Formula & Symmetry & Theory & Calculated electronic band gap [eV] \\
\hline
trigonal NaSrAlH$_2$F$_4$ & P3 & HSE & 5.13 \\